First-principles data

| Formula | Space group | Theory | Result |
|---|---|---|---|
| AmAg₃F₇ | #8 | r2SCAN shifted to the HSE06 gap | refractive index at long wavelengths 1.89; electronic permittivity 3.59; refractive index at 589 nm 2.13; birefringence at long wavelengths 0.223; birefringence at 589 nm 0.282; onset of direct absorption at 1 per μm 1.66 eV |
| Au₂BaGeSe₄ | #23 | r2SCAN+rVV10 | electron mass (along c) 0.39 m_e; electron mass (along a) 0.47 m_e; electron mass (along b) 0.57 m_e |